First-principles data

At the PBE+D3 level, rhombohedral AlIn<sub>3</sub>SbN<sub>3</sub> (R3m) shows a calculated electronic band gap of 0.00 eV.
According to DFT-PBEsol, C14 Laves phase NbFe2 (P63/mmc) (+0.75% shear strain between [0001] and [1-100]) has a density of states within about 0.4 eV of the Fermi energy of 1.405 states/eV per atom, a spin polarisation in the vicinity of the Fermi level of -5.72 % and a largest single-site spin moment (m<sub>max</sub>) of 1.356 Bohr magnetons.
According to DFT-r2SCAN, cubic BaSrZr<sub>2</sub>O<sub>6</sub> (Fm-3m) (keeping the BaCaZr<sub>2</sub>O<sub>6</sub> lattice) (remark: without LO-TO splitting) has a top zone-centre optical mode of 843 cm⁻¹.
In the lab, Hf (hcp, P63/mmc) shows a shear modulus of 56 GPa (polycrystal, 298 K). In the lab, Hf (hexagonal, P63/mmc) shows a Young's modulus of 138 GPa (298 K). According to DFT-PBEsol, fcc Hf has a density of states within about 0.2 eV of the Fermi energy of 1.419 states/eV per atom, a Fermi velocity averaged over the Fermi surface of 4.809 10⁵ m/s, a G<sub>VRH</sub> of 48.49 GPa, a modulus of elasticity (Hill average) of 126.7 GPa, a C<sub>11</sub> of 148.6 GPa and a C<sub>12</sub> of 89.18 GPa.